rev-vdW-DF2 gives a sheet of PtTeCl2 (P-1) (2 layers) a CBM depth below vacuum of 5.6 eV.
DFT-r2SCAN predicts that the CdPo(110) surface (F-43m) (slab thickness = 11.8 Å) has a CBM depth below vacuum of 4.2 eV.
DFT-PBEsol gives the AlInTe3(010) surface (P2_1/c) (slab thickness = 4.1 Å) a CBM depth below vacuum of 3.7 eV.
HISS predicts that a two-dimensional crystal of In8S2Se5Te (Pm) (thickness 1 layer) (remark: doubtful) has a CBM depth below vacuum of 4.0 eV.
HSE06+D3 gives a two-dimensional crystal of tetragonal BiBrO (layer count 3) a CBM depth below vacuum of 4.6 eV.
HSE12s gives the (100) surface of Fr2SnI4 (I4/mmm) (12.3 Å film) a CBM depth below vacuum of 3.2 eV.
HSE12 predicts that the HgMgSe2(110) surface (I-42d) (slab thickness = 8.5 Å) has a CBM depth below vacuum of 3.9 eV.
HSE12 predicts that a two-dimensional crystal of Hf2PtSe10Sn2 has a CBM depth below vacuum of 4.7 eV.
HLE17 gives the HgIn4P4S(11-20) surface (R3m) (slab thickness = 8.3 Å) a CBM depth below vacuum of 4.9 eV.
r²SCAN+D3(BJ) gives a two-dimensional crystal of Sc2Se3 (R-3m) (layer count 3) a CBM depth below vacuum of 5.0 eV.
r²SCAN+D3(BJ)-ATM gives I_Br in a sheet of C3NH5Br (site fraction 1/4) (remark: doubtful: the cell isn't fully relaxed) a CBM depth below vacuum of 3.0 eV.
r²SCAN+D3(BJ) predicts that the O2S2SnSr2(010) surface (C2/m) (slab thickness = 3.8 Å) has a CBM depth below vacuum of 3.1 eV.